First-principles data

At the DFT-r2SCAN level, PbCd4S5 (space group No. 139) shows a mean atomic volume of 21.6 Å³ per atom.

According to DFT-PBEsol, ScInCS (space group P2/m) (+1% uniaxial strain along [001]) has a mean atomic volume of 15.7 Å³ per atom.